Simulation summary

3C-SiC in F-43m, Ti on C's site, charge +1, 1 unpaired electron, Ti relaxed off the site, like an interstitial beside a vacancy, no free-carrier scattering, 1e20 defects/cm³ / r2SCAN + T-matrix and Boltzmann transport (remark: this method missed its lab check on dopants that give free carriers; the defect's scattering is probably a little low; leaves out scattering by the defect's spin or reorientation) / defect contribution to the mean phonon scattering rate at 2 THz 0.56 ns⁻¹ / defect contribution to the mean phonon scattering rate at 3 THz 4.0 ns⁻¹ / defect contribution to the mean phonon scattering rate at 4 THz 28 ns⁻¹ / defect contribution to the mean phonon scattering rate at 6 THz 260 ns⁻¹ / defect contribution to the mean phonon scattering rate at 8 THz 250 ns⁻¹ / defect contribution to the mean phonon scattering rate at 12 THz 180 ns⁻¹